DFT results

According to r2SCAN molecular dynamics, one impact of a neutral 8 eV He atom on bare W(100) (incident along the normal, on a line that passes 0.81 Å from W at the top and 1.67 Å from W 1.5 Å below the top, slab at 0 K) (remark: one trajectory, not a mean) has a maximum penetration depth of He below the topmost surface atom (negative if above it) of -0.89 Å, a shortest distance reached between the projectile and any tungsten atom of 1.32 Å and a highest single-atom tungsten recoil energy in the target of 0.28 eV.